Computed values

InSbSeTe2, ultrathin sheet by PBEsol (remark: without LO-TO splitting) → ω_max(Γ) 182 cm⁻¹
ScIn2GaO6 (R3), (0001)-plane biaxial strain: -3.6%, cell clamped out of plane by SevenNet-l3i5 (machine-learned potential) (remark: without LO-TO splitting) → ω_max(Γ) 678 cm⁻¹
Ca3AsI3 (Pm-3m) by r2SCAN (remark: without LO-TO splitting) → ω_max(Γ) 183 cm⁻¹
ScGa2AlN4 (P-42m) by MACE-MPA-0+D3(BJ) (machine-learned potential) (remark: without LO-TO splitting) → ω_max(Γ) 696 cm⁻¹
Sr2TiTaSe6 (P4/mmm) by SevenNet-l3i5 (machine-learned potential) (remark: without LO-TO splitting) → ω_max(Γ) 245 cm⁻¹
PbSb2O6-type CaSb2O6 (P-31m) by PBE (remark: without LO-TO splitting) → ω_max(Γ) 629 cm⁻¹
WMoO6 (P21) by PET-OMat-S (machine-learned potential) (remark: without LO-TO splitting) → ω_max(Γ) 957 cm⁻¹
InAlAsSb (R3m) by r2SCAN (remark: without LO-TO splitting) → ω_max(Γ) 350 cm⁻¹